Calculated properties

According to PBEsol+D3(BJ), PbP (P-3m1) has a volume of 22.2 Å³/atom.

At the r²SCAN level, Ta5W3 (No. 155) (uniaxially strained by +2% along [0001], zero transverse strain) shows a mean distance to the nearest neighbour of 2.691 Å, a shortest distance from W to its first shell of neighbours of 2.618 Å and a longest distance from W to its first shell of neighbours of 3.264 Å.